Computed values

Task: estimate the PBEsol + dilute-defect thermodynamics result for Al6Re [Cmcm, No. 63] (0.2 at.% Re-rich) (remark: the same calculation in r2SCAN missed its lab check on diffusion in compounds).
Answer: effective activation energy at 300 °C of diffusion by the Al vacancy, formation plus migration (along c) 1.42 eV and effective activation energy at 300 °C of diffusion by the Al interstitial, formation plus migration (along c) 2.01 eV